We ran r2SCAN+rVV10 on SBr3Cl (Pmn2_1, No. 31) and found that its S–Cl nearest-neighbor distance is 2.02 angstrom, its S–Br nearest-neighbor distance is 2.32 angstrom and its dNN(Br–Br) is 2.72 angstrom.